Task: estimate the r2SCAN meta-GGA result for V8Cr (space group I4/mmm).
Answer: number of 3d electrons per vanadium atom in filled states 4.0, EF-referenced center of mass of the occupied V 3d partial DOS -1.47 eV, number of 3d electrons per chromium atom in filled states 5.3 and EF-referenced center of mass of the occupied Cr 3d partial DOS -1.55 eV

Q: What does r2SCAN meta-GGA give for HfVFe (space group Imma)?
A: The number of 5d electrons per hafnium atom in filled states is 3.2, the EF-referenced center of mass of the occupied Hf 5d partial DOS is -1.98 eV, the number of 3d electrons per vanadium atom in filled states is 3.9, the EF-referenced center of mass of the occupied V 3d partial DOS is -1.81 eV, the number of 3d electrons per iron atom in filled states is 6.7 and the EF-referenced center of mass of the occupied Fe 3d partial DOS is -2.53 eV.

Q: What does r2SCAN meta-GGA give for NiPd4Al5 (space group P4/mmm)?
A: The number of 3d electrons per nickel atom in filled states is 9.0, the EF-referenced center of mass of the occupied Ni 3d partial DOS is -2.21 eV, the number of 4d electrons per palladium atom in filled states is 9.4, the EF-referenced center of mass of the occupied Pd 4d partial DOS is -4.19 eV, the number of 3p electrons per aluminum atom in filled states is 2.2 and the EF-referenced center of mass of the occupied Al 3p partial DOS is -4.39 eV.

Task: estimate the r2SCAN meta-GGA result for La5Ru2Ag2 (space group Cmce).
Answer: number of 4d electrons per silver atom in filled states 9.7 and EF-referenced center of mass of the occupied Ag 4d partial DOS -5.19 eV

Task: estimate the r2SCAN meta-GGA result for CaLa2Rh4Ga3 (space group P-4m2).
Answer: number of 4s electrons per gallium atom in filled states 1.2, EF-referenced center of mass of the occupied Ga 4s partial DOS -6.80 eV, number of 4p electrons per gallium atom in filled states 2.1 and EF-referenced center of mass of the occupied Ga 4p partial DOS -2.66 eV

Task: estimate the r²SCAN+rVV10 result for ordered YTe0.8S0.2 (space group I4/mmm).
Answer: number of 4d electrons per yttrium atom in filled states 2.2, EF-referenced center of mass of the occupied Y 4d partial DOS -3.18 eV, number of 5s electrons per tellurium atom in filled states 1.6, EF-referenced center of mass of the occupied Te 5s partial DOS -12.59 eV, number of 5p electrons per tellurium atom in filled states 4.5 and EF-referenced center of mass of the occupied Te 5p partial DOS -4.26 eV

Task: estimate the r2SCAN meta-GGA result for Cs3RbTe2O8 (space group P-3m1).
Answer: number of 5p electrons per tellurium atom in filled states 1.4, occupied Te 5p band centre relative to the VBM -3.31 eV, number of 2p electrons per oxygen atom in filled states 5.0 and occupied O 2p band centre relative to the VBM -1.05 eV

Q: What does r²SCAN+rVV10 give for Tl2Mg3Cl8 (space group C2/m)?
A: The number of 6s electrons per thallium atom in filled states is 2.0, the occupied Tl 6s band centre relative to the VBM is -2.85 eV, the number of 6p electrons per thallium atom in filled states is 0.7, the number of 3p electrons per chlorine atom in filled states is 5.7 and the occupied Cl 3p band centre relative to the VBM is -2.02 eV.

Q: What does r²SCAN+rVV10 give for C15H12N2O2 (space group P-1)?
A: The number of 2p electrons per carbon atom in filled states is 2.8, the occupied C 2p band centre relative to the VBM is -4.51 eV, the number of 1s electrons per hydrogen atom in filled states is 0.7, the occupied H 1s band centre relative to the VBM is -5.12 eV, the number of 2p electrons per oxygen atom in filled states is 4.6 and the occupied O 2p band centre relative to the VBM is -3.08 eV.

Task: estimate the r2SCAN meta-GGA result for ScCuIn (space group P-62m).
Answer: number of 3d electrons per scandium atom in filled states 1.9, EF-referenced center of mass of the occupied Sc 3d partial DOS -1.81 eV, number of 3d electrons per copper atom in filled states 9.7, EF-referenced center of mass of the occupied Cu 3d partial DOS -3.44 eV, number of 5s electrons per indium atom in filled states 1.2 and EF-referenced center of mass of the occupied In 5s partial DOS -6.09 eV

Q: What does r2SCAN meta-GGA give for Ni2PtGe (space group Cmcm)?
A: The number of 4p electrons per germanium atom in filled states is 3.1 and the EF-referenced center of mass of the occupied Ge 4p partial DOS is -4.92 eV.

Task: estimate the r2SCAN meta-GGA result for CaSn (space group I4/mmm).
Answer: number of 5s electrons per tin atom in filled states 1.7, EF-referenced center of mass of the occupied Sn 5s partial DOS -7.26 eV, number of 5p electrons per tin atom in filled states 3.5 and EF-referenced center of mass of the occupied Sn 5p partial DOS -2.18 eV

Task: estimate the r2SCAN meta-GGA result for Ti3NiO (space group Cmcm).
Answer: number of 3d electrons per titanium atom in filled states 2.9, EF-referenced center of mass of the occupied Ti 3d partial DOS -2.01 eV, number of 3d electrons per nickel atom in filled states 8.8, EF-referenced center of mass of the occupied Ni 3d partial DOS -2.74 eV, number of 2p electrons per oxygen atom in filled states 4.9 and EF-referenced center of mass of the occupied O 2p partial DOS -7.70 eV

Q: What does r²SCAN+rVV10 give for ScSe (space group Cmcm)?
A: The number of 3d electrons per scandium atom in filled states is 2.0, the EF-referenced center of mass of the occupied Sc 3d partial DOS is -2.66 eV, the number of 4p electrons per selenium atom in filled states is 4.7 and the EF-referenced center of mass of the occupied Se 4p partial DOS is -4.42 eV.

Q: What does r²SCAN+rVV10 give for BiIn3Te4 (space group Immm)?
A: The number of 5p electrons per indium atom in filled states is 1.5, the number of 5s electrons per tellurium atom in filled states is 1.7, the EF-referenced center of mass of the occupied Te 5s partial DOS is -11.57 eV, the number of 5p electrons per tellurium atom in filled states is 4.3 and the EF-referenced center of mass of the occupied Te 5p partial DOS is -3.21 eV.

Task: estimate the r²SCAN+rVV10 result for Cs2EuNb6Br18 (space group R-3).
Answer: number of 5p electrons per cesium atom in filled states 6.0, occupied Cs 5p band centre relative to the VBM -9.47 eV, number of 5d electrons per europium atom in filled states 1.3, number of 4f electrons per europium atom in filled states 7.0, occupied Eu 4f band centre relative to the VBM -0.15 eV and number of 4d electrons per niobium atom in filled states 3.8

Q: What does r2SCAN meta-GGA give for Ni2TiIn (space group P4/mmm)?
A: The number of 5p electrons per indium atom in filled states is 2.5 and the EF-referenced center of mass of the occupied In 5p partial DOS is -3.72 eV.

Task: estimate the r2SCAN meta-GGA result for orthorhombic perovskite calcium zirconium sulfide.
Answer: number of 4d electrons per zirconium atom in filled states 2.6, number of 3p electrons per sulfur atom in filled states 4.9 and occupied S 3p band centre relative to the VBM -2.05 eV

Task: estimate the r2SCAN meta-GGA result for VO(SeO4) (space group C2/c).
Answer: number of 3d electrons per vanadium atom in filled states 2.9, occupied V 3d band centre relative to the VBM -3.37 eV, number of 4p electrons per selenium atom in filled states 1.4, occupied Se 4p band centre relative to the VBM -7.27 eV, number of 2p electrons per oxygen atom in filled states 4.8 and occupied O 2p band centre relative to the VBM -3.93 eV

Q: What does r2SCAN meta-GGA give for SrSO3 (strontium sulfite) (space group P21/m)?
A: The number of 3p electrons per sulfur atom in filled states is 2.1, the occupied S 3p band centre relative to the VBM is -5.39 eV, the number of 2p electrons per oxygen atom in filled states is 5.0 and the occupied O 2p band centre relative to the VBM is -3.45 eV.

Task: estimate the r2SCAN meta-GGA result for Sc2RuPtGa4 (space group Amm2).
Answer: number of 4s electrons per gallium atom in filled states 1.1, EF-referenced center of mass of the occupied Ga 4s partial DOS -6.93 eV, number of 4p electrons per gallium atom in filled states 2.3 and EF-referenced center of mass of the occupied Ga 4p partial DOS -3.32 eV

Q: What does r2SCAN meta-GGA give for LaSc2Pd9 (space group P4/mmm)?
A: The number of 4d electrons per palladium atom in filled states is 9.3 and the EF-referenced center of mass of the occupied Pd 4d partial DOS is -2.66 eV.

Q: What does r2SCAN meta-GGA give for TaNi15Sb4 (space group P4/mmm)?
A: The number of 5p electrons per antimony atom in filled states is 3.6 and the EF-referenced center of mass of the occupied Sb 5p partial DOS is -5.43 eV.

Q: What does r²SCAN+rVV10 give for RbSmGeSe4 (space group P212121)?
A: The number of 4p electrons per selenium atom in filled states is 4.6 and the occupied Se 4p band centre relative to the VBM is -1.83 eV.

Q: What does r²SCAN+rVV10 give for BaBiSb (space group Cmcm)?
A: The number of 5p electrons per barium atom in filled states is 6.0, the EF-referenced center of mass of the occupied Ba 5p partial DOS is -13.72 eV, the number of 6s electrons per bismuth atom in filled states is 1.9, the EF-referenced center of mass of the occupied Bi 6s partial DOS is -10.33 eV, the number of 6p electrons per bismuth atom in filled states is 3.7 and the EF-referenced center of mass of the occupied Bi 6p partial DOS is -1.77 eV.

Q: What does r2SCAN meta-GGA give for SrRuO4Cl (space group P-1)?
A: The number of 4d electrons per ruthenium atom in filled states is 5.2, the occupied Ru 4d band centre relative to the VBM is -6.78 eV, the number of 3p electrons per chlorine atom in filled states is 5.7, the occupied Cl 3p band centre relative to the VBM is -1.69 eV, the number of 2p electrons per oxygen atom in filled states is 4.7 and the occupied O 2p band centre relative to the VBM is -4.12 eV.

Q: What does r²SCAN+U give for Sr4CrTa3O12 (space group Im-3m)?
A: The number of 3d electrons per chromium atom in filled states is 4.2, the EF-referenced center of mass of the occupied Cr 3d partial DOS is -4.80 eV, the number of 5d electrons per tantalum atom in filled states is 2.7, the EF-referenced center of mass of the occupied Ta 5d partial DOS is -6.80 eV, the number of 2p electrons per oxygen atom in filled states is 5.1 and the EF-referenced center of mass of the occupied O 2p partial DOS is -6.46 eV.

Q: What does r2SCAN meta-GGA give for Rb2MoO4 (space group Pnma)?
A: The number of 4p electrons per rubidium atom in filled states is 6.0, the occupied Rb 4p band centre relative to the VBM is -8.29 eV, the number of 4d electrons per molybdenum atom in filled states is 3.5, the occupied Mo 4d band centre relative to the VBM is -2.95 eV, the number of 2p electrons per oxygen atom in filled states is 4.9 and the occupied O 2p band centre relative to the VBM is -1.25 eV.

Q: What does r2SCAN meta-GGA give for RbLiCuF6 (space group Imma)?
A: The number of 4p electrons per rubidium atom in filled states is 6.0, the occupied Rb 4p band centre relative to the VBM is -7.30 eV, the number of 3d electrons per copper atom in filled states is 8.6, the occupied Cu 3d band centre relative to the VBM is -4.28 eV, the number of 2p electrons per fluorine atom in filled states is 5.6 and the occupied F 2p band centre relative to the VBM is -2.15 eV.

Q: What does r2SCAN meta-GGA give for La7Pd3 (space group P63mc)?
A: The number of 5d electrons per lanthanum atom in filled states is 2.2, the EF-referenced center of mass of the occupied La 5d partial DOS is -1.33 eV, the number of 4f electrons per lanthanum atom in filled states is 0.1, the EF-referenced center of mass of the occupied La 4f partial DOS is -1.59 eV, the number of 4d electrons per palladium atom in filled states is 9.2 and the EF-referenced center of mass of the occupied Pd 4d partial DOS is -3.60 eV.

Q: What does r2SCAN meta-GGA give for Sr2Au7Ga2 (space group C2/m)?
A: The number of 5d electrons per gold atom in filled states is 9.7, the EF-referenced center of mass of the occupied Au 5d partial DOS is -4.70 eV, the number of 4s electrons per gallium atom in filled states is 1.5, the EF-referenced center of mass of the occupied Ga 4s partial DOS is -6.63 eV, the number of 4p electrons per gallium atom in filled states is 2.6 and the EF-referenced center of mass of the occupied Ga 4p partial DOS is -3.48 eV.

Q: What does r2SCAN meta-GGA give for Hf3AuGa3 (space group C2/m)?
A: The number of 5d electrons per hafnium atom in filled states is 3.0, the EF-referenced center of mass of the occupied Hf 5d partial DOS is -2.06 eV, the number of 5d electrons per gold atom in filled states is 9.4, the EF-referenced center of mass of the occupied Au 5d partial DOS is -5.74 eV, the number of 4s electrons per gallium atom in filled states is 1.1 and the EF-referenced center of mass of the occupied Ga 4s partial DOS is -7.14 eV.